Calculated properties

r2SCAN+rVV10 run on film of hexagonal NdGa2 (0001) on tetragonal FePt (100) finished: work of separation = 4.23 J m⁻², shortest distance across the interface = 2.89 angstrom, contact potential difference Φ(film) − Φ(substrate) = -1.17 eV
r2SCAN+rVV10 run on film of cubic NdS (100) on tetragonal SrGa4 (112), fit 3 finished: work of separation = 0.971 J m⁻², shortest distance across the interface = 2.65 angstrom, contact potential difference Φ(film) − Φ(substrate) = -1.48 eV